| Formula | Case | Theory | Remark | Result |
|---|---|---|---|---|
| α-cristobalite SiO2(101) with 4.9 single silanols per nm² | etch step (*O)SiF2(CH3) + HF(g) + H2O(g) → *OH + H2O(g) + SiF3(CH3)(g) (HF breaking the last Si-O back bond, with H2O as the proton's relay), 1.63 nm² cell | r²SCAN+rVV10 | not checked against measurements | co-adsorption energy of both molecules before reaction (negative if bound) -1.44 eV; reaction energy (from the separated reactants to the separated products) -0.04 eV; reaction energy (from the separated reactants to the adsorbed products, before desorption) -1.14 eV; desorption energy of both gaseous products 1.10 eV |
| (0001) face of beta-Si3N4 carrying 6.0 NH2 and 6.0 NH groups per square nanometer | etch step (*N)2(*NH)Si(OH) + H2O(g) + NH3(g) → (*N)(*NH)Si(OH)2 + *NH + NH3(g) (H2O breaking the Si-N back bond (to *N), with NH3 as the proton's relay), periodic slab with a lateral area of 1.50 nm² | RPBE//r²SCAN+rVV10 | not checked against measurements | co-adsorption energy of both molecules before reaction (negative if bound) -0.36 eV; reaction energy (from the separated reactants to the separated products) 1.78 eV; reaction energy (from the separated reactants to the separated products, at the best site found) 0.53 eV; reaction energy (from the separated reactants to the adsorbed products, before desorption) 1.72 eV |
| Ge(111), with one H on each top Ge atom | etch step (*Ge)GeF3 + HF(g) + H2O(g) → *GeH + GeF4(g) + H2O(g) (HF breaking the last Ge-Ge back bond, with H2O as the proton's relay; once the site has reacted with 2 HF), 1.25 nm² cell | rev-vdW-DF2//r²SCAN+rVV10 | not checked against measurements | co-adsorption energy of both molecules before reaction (negative if bound) -0.95 eV; reaction energy (from the separated reactants to the separated products, at the best site found) 0.35 eV |
| amorphous Si2N2O terminated with 1.7 NH2, 3.4 OH and 3.4 NH groups per nm² | etch step (*NH)2(*O)Si(OH) + HF(g) + H2O(g) → (*NH)2SiF(OH) + *OH + H2O(g) (HF breaking the Si-O back bond, with H2O as the proton's relay), cleavage of the 1.66 Å bond of the Si initially coordinated by O at 1.62 and 1.66 Å and N at 1.70 and 1.73 Å, cell area 1.18 nm² | HSE06-D3(BJ)//r²SCAN+rVV10 | not checked against measurements; one patch of a glass that a learned potential made; one site of one small amorphous model; the surface is metastable, as it has a lower form | co-adsorption energy of both molecules before reaction (negative if bound) -1.50 eV |